Computed values

| Crystal | Symmetry | Theory | Weight loss as sulfur in the first decomposition step [%] |
|---|---|---|---|
| AgLa₅S₈ | #82 | r2SCAN | 1.5 |